{"formula": "orthorhombic Mn₂C", "sg": "Pnnm", "xc": "PBEsol", "mass density [g/cm³]": 7.41, "energy above the convex hull of competing phases [meV/atom]": 84, "D(EF) [per eV per atom]": 1.12}
{"formula": "PtVSbS6", "sg": "P-1", "xc": "r2SCAN+rVV10", "mass density [g/cm³]": 5.04, "energy above the convex hull of competing phases [meV/atom]": 42, "cohesive energy (E_coh) [eV/atom]": 4.14}
{"formula": "orthorhombic Nb₆BiSb", "sg": "Fmmm", "xc": "r2SCAN", "mass density [g/cm³]": 9.43, "energy above the convex hull of competing phases [meV/atom]": 263, "cohesive energy (E_coh) [eV/atom]": 5.37, "D(EF) [per eV per atom]": 0.85}
{"formula": "orthorhombic Mn₃TeS₂", "sg": "Ibam", "xc": "r2SCAN", "mass density [g/cm³]": 4.28, "cohesive energy (E_coh) [eV/atom]": 3.82}
{"formula": "tetragonal SrTaCu₂As₃", "sg": "P4̄m2", "xc": "r2SCAN", "mass density [g/cm³]": 7.21, "energy above the convex hull of competing phases [meV/atom]": 268, "cohesive energy (E_coh) [eV/atom]": 4.10, "D(EF) [per eV per atom]": 0.57}
{"formula": "monoclinic Ga₃Ge₂", "sg": "C2/m", "xc": "r2SCAN", "mass density [g/cm³]": 5.59, "energy above the convex hull of competing phases [meV/atom]": 51, "cohesive energy (E_coh) [eV/atom]": 3.20, "D(EF) [per eV per atom]": 0.16}
{"formula": "rhombohedral PbY₂ZrO₆", "sg": "R3", "xc": "r2SCAN", "mass density [g/cm³]": 6.37, "energy above the convex hull of competing phases [meV/atom]": 100, "cohesive energy (E_coh) [eV/atom]": 6.61}
{"formula": "monoclinic In₃SbS₄", "sg": "C2/m", "xc": "r2SCAN+rVV10", "mass density [g/cm³]": 4.70, "energy above the convex hull of competing phases [meV/atom]": 44, "cohesive energy (E_coh) [eV/atom]": 3.50}
{"formula": "monoclinic YIF₈", "sg": "P2₁", "xc": "r2SCAN+rVV10", "mass density [g/cm³]": 3.87, "energy above the convex hull of competing phases [meV/atom]": 59, "cohesive energy (E_coh) [eV/atom]": 4.08}
{"formula": "orthorhombic Sn₂MoO₄", "sg": "Pbam", "xc": "r2SCAN+rVV10", "mass density [g/cm³]": 6.25, "energy above the convex hull of competing phases [meV/atom]": 56, "cohesive energy (E_coh) [eV/atom]": 5.18}
{"formula": "orthorhombic NaTiHg", "sg": "Pmmn", "xc": "r2SCAN", "mass density [g/cm³]": 6.70, "energy above the convex hull of competing phases [meV/atom]": 57, "cohesive energy (E_coh) [eV/atom]": 2.21, "D(EF) [per eV per atom]": 0.64}
{"formula": "cubic BaSn", "sg": "Pm3̄m", "xc": "r2SCAN", "mass density [g/cm³]": 5.57, "cohesive energy (E_coh) [eV/atom]": 3.27, "D(EF) [per eV per atom]": 0.621}
{"formula": "CdIn2SnAs4", "sg": "I-42m", "xc": "r2SCAN+rVV10", "mass density [g/cm³]": 5.63, "energy above the convex hull of competing phases [meV/atom]": 1, "cohesive energy (E_coh) [eV/atom]": 3.06, "D(EF) [per eV per atom]": 0.00}
{"formula": "tetragonal Mg₂Ta₈V₃Be₃₆C₃₀", "sg": "P4/mmm", "xc": "r2SCAN", "mass density [g/cm³]": 6.07, "energy above the convex hull of competing phases [meV/atom]": 40, "cohesive energy (E_coh) [eV/atom]": 5.99, "D(EF) [per eV per atom]": 0.14}
{"formula": "monoclinic Y₄MnFe₃O₁₂", "sg": "Pc", "xc": "r2SCAN", "mass density [g/cm³]": 5.70, "energy above the convex hull of competing phases [meV/atom]": 5, "cohesive energy (E_coh) [eV/atom]": 6.25}
{"formula": "triclinic VMoF₈", "sg": "P1̄", "xc": "r2SCAN+U+rVV10", "mass density [g/cm³]": 3.95, "energy above the convex hull of competing phases [meV/atom]": 38}